Computed values

According to GGA-PBEsol, C₂GaV (space group No. 186) has an elastic tensor component C$_{13}$ of 116.3 GPa, an elastic tensor component C$_{33}$ of 210.8 GPa, an elastic tensor component C$_{44}$ of 46.99 GPa, a Poisson's ratio from the Hill-averaged bulk and shear moduli of 0.351, a longitudinal wave speed c$_L$ in a polycrystal of 7.036 km s⁻¹ and a transverse acoustic velocity v$_T$ in polycrystalline form of 3.367 km s⁻¹.

At the GGA-PBEsol level, Al$_3$PAsSb (space group P3m1, #156) shows an elastic tensor component C$_{13}$ of 36.51 GPa, an elastic tensor component C$_{33}$ of 134.9 GPa, an elastic tensor component C$_{44}$ of 31.41 GPa, a Poisson's ratio from the Hill-averaged bulk and shear moduli of 0.272 and an estimated Vickers hardness (empirical correlation) of 5.493 GPa.

According to GGA-PBEsol, Hf$_2$PtNiSn$_2$ (space group R3m, #160) has an elastic tensor component C$_{13}$ of 94.19 GPa, an elastic tensor component C$_{33}$ of 253.2 GPa, an elastic tensor component C$_{44}$ of 76.57 GPa, a Poisson's ratio from the Hill-averaged bulk and shear moduli of 0.280, a longitudinal wave speed c$_L$ in a polycrystal of 4.550 km s⁻¹ and a transverse acoustic velocity v$_T$ in polycrystalline form of 2.515 km s⁻¹.

According to GGA-PBEsol, CdZn$_5$S$_3$Se$_3$ (space group P3m1, #156) has an elastic tensor component C$_{13}$ of 41.91 GPa, an elastic tensor component C$_{33}$ of 129.5 GPa, an elastic tensor component C$_{44}$ of 22.75 GPa and a Poisson's ratio from the Hill-averaged bulk and shear moduli of 0.320.

According to PBE+D3(BJ), Hf$_3$S$_5$Se (space group R3, #146) has an elastic tensor component C$_{13}$ of 8.37 GPa, an elastic tensor component C$_{33}$ of 43.56 GPa, an elastic tensor component C$_{44}$ of 12.24 GPa and a Poisson's ratio from the Hill-averaged bulk and shear moduli of 0.210.

At the GGA-PBEsol level, NiAgCu$_2$ (space group I-4m2, #119) shows an elastic tensor component C$_{13}$ of 150.5 GPa, an elastic tensor component C$_{33}$ of 200.7 GPa, an elastic tensor component C$_{44}$ of 86.05 GPa and a Poisson's ratio from the Hill-averaged bulk and shear moduli of 0.363.

According to GGA-PBE, ordered AlP$_{0.8}$As$_{0.2}$ (space group R3m, #160) has an elastic tensor component C$_{13}$ of 40.09 GPa, an elastic tensor component C$_{33}$ of 158.1 GPa, an elastic tensor component C$_{44}$ of 40.23 GPa, a Poisson's ratio from the Hill-averaged bulk and shear moduli of 0.259, an estimated Vickers hardness (empirical correlation) of 6.887 GPa and a longitudinal wave speed c$_L$ in a polycrystal of 7.354 km s⁻¹.

At the GGA-PBEsol level, HfWN$_2$ (space group P-6m2, #187) shows an elastic tensor component C$_{13}$ of 163.0 GPa, an elastic tensor component C$_{33}$ of 646.5 GPa, an elastic tensor component C$_{44}$ of 200.1 GPa, a Poisson's ratio from the Hill-averaged bulk and shear moduli of 0.232, a longitudinal wave speed c$_L$ in a polycrystal of 6.316 km s⁻¹ and a transverse acoustic velocity v$_T$ in polycrystalline form of 3.733 km s⁻¹.

According to GGA-PBEsol, WAlN$_2$ (space group P3m1, #156) has an elastic tensor component C$_{13}$ of 163.1 GPa, an elastic tensor component C$_{33}$ of 580.0 GPa, an elastic tensor component C$_{44}$ of 70.45 GPa, a Poisson's ratio from the Hill-averaged bulk and shear moduli of 0.323, a longitudinal wave speed c$_L$ in a polycrystal of 6.604 km s⁻¹ and a transverse acoustic velocity v$_T$ in polycrystalline form of 3.380 km s⁻¹.

At the GGA-PBEsol level, MnFeNi (space group P3m1, #156) shows an elastic tensor component C$_{13}$ of 130.4 GPa, an elastic tensor component C$_{33}$ of 547.8 GPa, an elastic tensor component C$_{44}$ of 115.6 GPa, a Poisson's ratio from the Hill-averaged bulk and shear moduli of 0.282, a longitudinal wave speed c$_L$ in a polycrystal of 7.137 km s⁻¹ and a transverse acoustic velocity v$_T$ in polycrystalline form of 3.932 km s⁻¹.

According to GGA-PBE, ordered In$_{0.4}$Ga$_{0.4}$Al$_{0.2}$P (space group R3m, #160) has an elastic tensor component C$_{13}$ of 34.81 GPa, an elastic tensor component C$_{33}$ of 143.2 GPa, an elastic tensor component C$_{44}$ of 34.84 GPa, a Poisson's ratio from the Hill-averaged bulk and shear moduli of 0.258, an estimated Vickers hardness (empirical correlation) of 6.027 GPa and a longitudinal wave speed c$_L$ in a polycrystal of 5.548 km s⁻¹.

According to GGA-PBEsol, Cu$_2$GaBSe$_4$ (space group I-4, #82) has an elastic tensor component C$_{13}$ of 68.19 GPa, an elastic tensor component C$_{33}$ of 117.0 GPa, an elastic tensor component C$_{44}$ of 49.50 GPa, a Poisson's ratio from the Hill-averaged bulk and shear moduli of 0.304, a longitudinal wave speed c$_L$ in a polycrystal of 4.864 km s⁻¹ and a transverse acoustic velocity v$_T$ in polycrystalline form of 2.580 km s⁻¹.

At the GGA-PBE level, GaAl4P5 (space group I-4) shows an elastic tensor component C$_{13}$ of 59.55 GPa, an elastic tensor component C$_{33}$ of 125.5 GPa and an elastic tensor component C$_{44}$ of 61.42 GPa.

At the GGA-PBEsol level, Sc$_2$Ga$_3$AlN$_6$ (space group P3m1, #156) shows an elastic tensor component C$_{13}$ of 96.57 GPa, an elastic tensor component C$_{33}$ of 480.2 GPa, an elastic tensor component C$_{44}$ of 111.2 GPa and a Poisson's ratio from the Hill-averaged bulk and shear moduli of 0.253.

According to GGA-PBE, Al5PAs3Sb (space group R3m) has an elastic tensor component C$_{13}$ of 32.45 GPa, an elastic tensor component C$_{33}$ of 132.6 GPa, an elastic tensor component C$_{44}$ of 33.32 GPa, a Poisson's ratio from the Hill-averaged bulk and shear moduli of 0.255, an estimated Vickers hardness (empirical correlation) of 5.748 GPa and a longitudinal wave speed c$_L$ in a polycrystal of 5.738 km s⁻¹.

According to GGA-PBE, Fe2PtNi9 (space group P-3m1) has an elastic tensor component C$_{13}$ of 114.4 GPa, an elastic tensor component C$_{33}$ of 359.6 GPa, an elastic tensor component C$_{44}$ of 76.26 GPa, a largest local magnetic moment (spin contribution) of 2.930 Bohr magnetons, a Poisson's ratio from the Hill-averaged bulk and shear moduli of 0.301 and a longitudinal wave speed c$_L$ in a polycrystal of 5.638 km s⁻¹.

At the GGA-PBEsol level, ordered CuIn$_{0.25}$Ga$_{0.75}$O$_2$ (space group P-3m1, #164) shows an elastic tensor component C$_{13}$ of 110.9 GPa, an elastic tensor component C$_{33}$ of 456.8 GPa and an elastic tensor component C$_{44}$ of 26.61 GPa.

At the GGA-PBE level, Zr$_2$OsCu (space group P4/mmm, #123) shows an elastic tensor component C$_{13}$ of 117.4 GPa, an elastic tensor component C$_{33}$ of 195.3 GPa, an elastic tensor component C$_{44}$ of 60.93 GPa, a Poisson's ratio from the Hill-averaged bulk and shear moduli of 0.332, a longitudinal wave speed c$_L$ in a polycrystal of 4.750 km s⁻¹ and a transverse acoustic velocity v$_T$ in polycrystalline form of 2.383 km s⁻¹.

According to GGA-PBEsol, Ba2FeTaO6 (space group P4/mmm) has an elastic tensor component C$_{13}$ of 90.03 GPa, an elastic tensor component C$_{33}$ of 176.3 GPa, an elastic tensor component C$_{44}$ of 95.88 GPa and a largest local magnetic moment (spin contribution) of 3.363 Bohr magnetons.

At the GGA-PBE level, VTaC$_2$ (space group P4/mmm, #123) shows an elastic tensor component C$_{13}$ of 117.1 GPa, an elastic tensor component C$_{33}$ of 686.7 GPa, an elastic tensor component C$_{44}$ of 180.8 GPa, a Poisson's ratio from the Hill-averaged bulk and shear moduli of 0.217, a longitudinal wave speed c$_L$ in a polycrystal of 7.579 km s⁻¹ and a transverse acoustic velocity v$_T$ in polycrystalline form of 4.557 km s⁻¹.

According to PBE+D3(BJ), ordered AlP$_{0.5}$As$_{0.5}$ (space group R3m, #160) has an elastic tensor component C$_{13}$ of 40.34 GPa, an elastic tensor component C$_{33}$ of 158.7 GPa, an elastic tensor component C$_{44}$ of 39.49 GPa, a Poisson's ratio from the Hill-averaged bulk and shear moduli of 0.263, an estimated Vickers hardness (empirical correlation) of 6.782 GPa and a longitudinal wave speed c$_L$ in a polycrystal of 6.730 km s⁻¹.

According to GGA-PBEsol, ordered AlP$_{0.25}$As$_{0.5}$Sb$_{0.25}$ (space group R3m, #160) has an elastic tensor component C$_{13}$ of 36.91 GPa, an elastic tensor component C$_{33}$ of 136.4 GPa, an elastic tensor component C$_{44}$ of 32.20 GPa, a Poisson's ratio from the Hill-averaged bulk and shear moduli of 0.272, an estimated Vickers hardness (empirical correlation) of 5.606 GPa and a longitudinal wave speed c$_L$ in a polycrystal of 5.747 km s⁻¹.

According to GGA-PBE, Cd5Se4Te (space group I-4m2) has an elastic tensor component C$_{13}$ of 37.16 GPa, an elastic tensor component C$_{33}$ of 53.54 GPa and an elastic tensor component C$_{44}$ of 20.21 GPa.

According to GGA-PBE, ordered Mg$_{0.5}$Zn$_{0.5}$Se (space group R3m, #160) has an elastic tensor component C$_{13}$ of 30.79 GPa, an elastic tensor component C$_{33}$ of 90.00 GPa and an elastic tensor component C$_{44}$ of 16.77 GPa.

At the PBE+D3(BJ) level, MoSeTe (space group R3m) shows an elastic tensor component C$_{13}$ of 21.44 GPa, an elastic tensor component C$_{33}$ of 64.04 GPa, an elastic tensor component C$_{44}$ of 27.61 GPa and a Poisson's ratio from the Hill-averaged bulk and shear moduli of 0.207.

According to GGA-PBE, ScNbC2 (space group R-3m) has an elastic tensor component C$_{13}$ of 120.3 GPa, an elastic tensor component C$_{33}$ of 417.8 GPa and an elastic tensor component C$_{44}$ of 166.5 GPa.

According to r2SCAN+D3(BJ)-ATM, TiAgAl$_2$ (space group P4/mmm, #123) has an elastic tensor component C$_{13}$ of 105.0 GPa, an elastic tensor component C$_{33}$ of 141.6 GPa, an elastic tensor component C$_{44}$ of 86.69 GPa, a Poisson's ratio from the Hill-averaged bulk and shear moduli of 0.298, a longitudinal wave speed c$_L$ in a polycrystal of 5.982 km s⁻¹ and a transverse acoustic velocity v$_T$ in polycrystalline form of 3.210 km s⁻¹.

According to LDA, MgPbSSe (space group R3m, #160) has an elastic tensor component C$_{13}$ of 48.96 GPa, an elastic tensor component C$_{33}$ of 108.6 GPa and an elastic tensor component C$_{44}$ of 46.87 GPa.

At the GGA-PBEsol level, ordered MgSn$_{0.5}$Si$_{0.5}$N$_2$ (space group I-4, #82) shows an elastic tensor component C$_{13}$ of 130.1 GPa, an elastic tensor component C$_{33}$ of 184.7 GPa and an elastic tensor component C$_{44}$ of 123.2 GPa.

At the PBE+D3(BJ) level, Fe2SSe (space group P4mm) (remark: doubtful) shows an elastic tensor component C$_{13}$ of 23.23 GPa, an elastic tensor component C$_{33}$ of 42.19 GPa, an elastic tensor component C$_{44}$ of 14.86 GPa and a Poisson's ratio from the Hill-averaged bulk and shear moduli of 0.254.

According to GGA-PBEsol, CaMg4O5 (space group R-3m) has an elastic tensor component C$_{13}$ of 66.85 GPa, an elastic tensor component C$_{33}$ of 322.7 GPa and an elastic tensor component C$_{44}$ of 105.6 GPa.

At the GGA-PBEsol level, LuLa (space group P-6m2, #187) shows an elastic tensor component C$_{13}$ of 24.92 GPa, an elastic tensor component C$_{33}$ of 64.59 GPa, an elastic tensor component C$_{44}$ of 17.60 GPa, a Poisson's ratio from the Hill-averaged bulk and shear moduli of 0.284, a longitudinal wave speed c$_L$ in a polycrystal of 2.627 km s⁻¹ and a transverse acoustic velocity v$_T$ in polycrystalline form of 1.443 km s⁻¹.